First-principles data

transition-state theory on optB88-vdW//r²SCAN+rVV10 (no better than guessing on published processes) gives the initial uptake of (1,3-cyclohexadiene)(p-cymene)ruthenium after the inhibitor (dimethylamino)trimethylsilane (100 Pa; a full layer wherever it stays) on pair of bare Ru(0001) and, as its reference, amorphous SiO2 with 4.1 OH/nm² (precursor partial pressure 10 Pa) (remark: r2SCAN+rVV10 missed its lab check on sticking probabilities; first steps on ideal surfaces, not a film's selectivity; one patch of a glass that a learned potential made; the limits are for a further step that takes 1 s or no time; the slab has a lower form; this approach missed its lab check on selectivity; uptake on Ru(0001) is rough; uptake on SiO2 is rough) a lower limit of log10 of the uptake-rate ratio Ru(0001)/SiO2 at 150 °C of 14.9, a lower limit of log10 of the uptake-rate ratio Ru(0001)/SiO2 at 250 °C of 12.1, an upper limit of log10 of the uptake rate on Ru(0001) over that on SiO2 at 150 °C of 17.5 and an upper limit of log10 of the uptake rate on Ru(0001) over that on SiO2 at 250 °C of 16.7.